Calculations on FeSrBaO₄ (Cmcm) with r²SCAN+U yield a log moment slope with log volume of 0.18 and a hydrostatic bulk modulus of 111 GPa.